Formula & System & Functional & Remark & Desorption energy [eV] \\
\hline
otherwise clean GaAs(001)-c(4×4)α & reaction CH3* → CH3(g) (desorption of a radical) at a surface Ga atom, a neighbouring As bears nothing, the dimer is the middle one of its block, 1.28 nm² cell & r2SCAN+rVV10 & not checked against measurements & 1.86 \\
otherwise clean InP(001)-2×4 with mixed dimers & reaction H* → H(g) (desorption of a radical) at a surface In atom, a neighbouring P bears nothing, 2.77 nm² cell & HSE06-D3(BJ)//r2SCAN+rVV10 & not checked against measurements & 1.37 \\
otherwise H-covered 4H-SiC(000-1) & reaction SiH3* → SiH3(g) (desorption of a radical) at a surface C atom, a neighbouring C bears H, 0.98 nm² cell & RPBE//r2SCAN+rVV10 & not checked against measurements & 3.29 \\
H-covered (0001) surface of AlN & reaction H* → H(g) (desorption of a radical) at a surface Al atom, H on three top atoms in four, 1.00 nm² cell & ωB97M-V//r2SCAN+rVV10 & not checked against measurements & 4.03 \\
4H-SiC (000$\bar{1}$) surface with the remaining sites H-covered & reaction Cl* → Cl(g) (desorption of a radical) at a surface C atom, a neighbouring C bears H, 0.98 nm² cell & ωB97M-V//r2SCAN+rVV10 & not checked against measurements & 3.91 \\
otherwise H-covered diamond(111) & reaction CH3* → CH3(g) (desorption of a radical) at a surface C atom, a neighbouring C bears H, 0.88 nm² cell & RPBE//r2SCAN+rVV10 & not checked against measurements & 2.88 \\